| formula | system | theory | remark | free surface segregation energy E_seg (bulk Ru substitutional reference, as-cleaved solute site, exothermic negative) [eV] |
|---|---|---|---|---|
| Cu at the Σ13 (31-40)[0001] symmetric tilt grain boundary in hcp Ru | one solute atom per 0.83 nm² | DFT-r2SCAN | not checked against measurements; the host has moments that may be an artifact | -1.34 |